hexagonal lutetium trihydride, neutral oxygen interstitial, H-rich environment, 24 atoms per supercell by SevenNet-l3i5 (machine-learned potential) => E$_f$ -3.07 eV
RbZn$_2$BO$_3$Br$_2$ (No. 155), chlorine incorporated on the bromine sublattice, on 1 of 8 sublattice sites by DFT-PBEsol => substitutional energy -0.32 eV